With DFT-PBEsol, we obtain for a freestanding sheet of ZnSiS3 (remark: doubtful) a work function Φ of 6.4 eV. Calculations on the (110) surface plane of tetragonal Ba3ZnP2S (No. 123) (9.9-Å-thick slab) with DFT-PBE yield an E_vac − E_CBM of 2.8 eV. Calculations on tetragonal ordered AlAs0.5P0.5 (No. 115) with mBJ yield a calculated largest eigenvalue gap in the neighborhood of the Fermi level of 2.046 eV and a calculated energy of the lowest unoccupied state relative to the highest occupied state of 2.046 eV. Calculations on a freestanding sheet of orthorhombic germanium monoselenide (3L) with rev-vdW-DF2 (remark: doubtful) yield a cleavage energy Ecl of 0.5 J/m². Calculations on CsRbAgSbCl6 (F-43m) with DFT (r2SCAN) yield an average electron effective mass of 0.36 mₑ. With DFT (r2SCAN), we obtain for monoclinic Mg4ZnCdO6 (No. 6) an atomic volume of 10 Å3/atom. With DFT-PBEsol, we obtain for orthorhombic PdPtGe2 (No. 31) a mean Pd–neighbor distance (10 nearest neighbors) of 2.728 angstrom. With hybrid DFT (HSE06), we obtain for trigonal ordered MoSe0.5Te1.5 (No. 164) a calculated largest eigenvalue gap in the neighborhood of the Fermi level of 0.699 eV and a calculated energy of the lowest unoccupied state relative to the highest occupied state of 0.699 eV. In the lab, bulk MgO (rock-salt, Fm-3m) shows a band gap of 7.8 eV (approximate). Calculations on the (11-20) surface plane of wurtzite magnesia (6.6-Å-thick slab) with HSE06+D3(BJ) yield a calculated energy gap of 4.6 eV. Calculations on a Pb-for-Sb substitution (Pb_{Sb}) (site 3 of 4) in a sheet of ordered Sb2S1.5Se0.5Te (sublattice concentration 1/16) with DFT-PBEsol (remark: doubtful) yield a work function Φ of 5.3 eV. With DFT (r2SCAN), we obtain for the (10-10) surface plane of trigonal PdCo2Si6 (No. 164) (13.1-Å-thick slab) an electronic density of states near the Fermi level (within about 0.2 eV) of 0.323 states/eV per atom. With DFT-PBEsol, we obtain for BaSrAu10 (P6/mmm) (remark: doubtful: the cell and its end members may not have kept one structure) a mixing energy relative to BaAu5 and SrAu5 in the P6/mmm structure of 1.183 meV atom⁻¹. Calculations on the (100) surface plane of orthorhombic In2AlAs2Sb (No. 44) (8.5-Å-thick slab) with DFT (LDA) yield a surface energy per unit area of 0.6 J/m². As measured, SiO2 (amorphous) has an ionisation energy of 9.4 eV. With MS2, we obtain for the (100) surface plane of α-cristobalite silicon dioxide (5.0-Å-thick slab) an ionization potential of 8.7 eV. Calculations on monoclinic GaAl2BAs4 (No. 8) with DFT (r2SCAN) yield a length of lattice vector a of 14.30 angstrom, a b of 3.842 angstrom and a c of 6.697 angstrom. Calculations on a neutral Li-on-Ga antisite in alpha-LiGaO2 (R-3m) (28-atom cell, from the pure elements) with DFT (LDA) yield an E_form of 4.1 eV.